Calculated properties

r2SCAN meta-GGA gives CaO$_4$W (space group P2/c, no. 13) (temperature: 600 K) a median free path (heat carriers) of 2.6 nm, a median speed (heat carriers) of 2.6 km/s and a median lifetime (heat carriers) of 1.2 ps. r2SCAN meta-GGA gives trirutile O$_6$Sb$_2$Zn (temperature: 300 K) a median free path (heat carriers) of 67 nm, a median speed (heat carriers) of 3.7 km/s and a median lifetime (heat carriers) of 16 ps.